Calculated properties

We ran PBE on Sr2TiZrO6 (space group P4/mmm) (P = 6 GPa) and found that its computed electronic band gap is 1.98 eV.
When Ga3Al2N4As (space group R3m) is calculated with PBE, the volume is 13.6 Å^3/atom.
When Zr2TaNbSi4 (space group P2/m) ((100) plane strained biaxially by +2%, remaining dimensions unchanged) is calculated with PBEsol, the computed electronic band gap is 0.00 eV.
We ran rev-vdW-DF2 on alpha-SnO (space group P4/nmm) and found that its Voigt–Reuss–Hill shear modulus is 24.37 GPa, its Young's modulus (Voigt–Reuss–Hill average) is 60.57 GPa, its elastic modulus C11 is 93.45 GPa, its elastic modulus C12 is 83.63 GPa and its elastic modulus C13 is 14.20 GPa.
We ran PBE on Cu2PBr (space group P-6m2) and found that its computed electronic band gap is 0.00 eV.
We ran rSCAN on a sheet of Ti2Si2S4TeSe3 and found that its density of states within about 0.2 eV of the Fermi energy is 0.223 states/eV per atom.
We ran SCAN on SnGeC (space group Imm2) (remark: doubtful: it includes the strain energy of another functional's geometry) and found that its E_form is 0.63 eV per atom.
In the lab, Fe2O3 (α, R-3c) shows an ordered moment of 4.9 μB (for Fe). We ran PBE+U on Fe2O3 (space group R-3c) and found that its maximum atom-resolved spin moment is 4.290 Bohr magnetons.
We ran PET-OMat-S (machine-learned potential) on Sb4AlGaN3P3 (space group P3m1) (remark: without LO-TO splitting) and found that its highest phonon wavenumber at q = 0 (without LO–TO splitting) is 721 cm^-1.
When Y2Sc5GaN8 (space group P4/mmm) (+1% biaxial strain in the (001) plane) is calculated with HSE06, the computed electronic band gap is 1.14 eV.
We ran PBE on TiCrN (space group Cmmm) and found that its density of states within about 0.2 eV of the Fermi energy is 0.908 states/eV per atom.
When CsRbSnF6 (space group P-3m1) (ordered P-3m1 structure with 100% unlike-atom pairs) is calculated with PBEsol, the volume is 18.0 Å^3/atom.
When SrBaTi2O6 (space group Amm2) is calculated with r²SCAN, the volume is 12.5 Å^3/atom.
When Zn4SSe2Te (space group Pm) is calculated with Stillinger-Weber (force field), the bulk modulus B is 79 GPa.
We ran rev-vdW-DF2 on SnBi2Sb2Te7 (space group P3m1) ((0001)-plane biaxial strain: +2.4%) (remark: doubtful: the gap is so narrow that the bands may be crossed or inverted) and found that its computed lowest direct band-gap energy E_dir is 0.072 eV.
When SnTe2 (space group Fd-3m) is calculated with LAK (remark: doubtful: it includes the strain energy of another functional's geometry), the E_form is 0.09 eV per atom.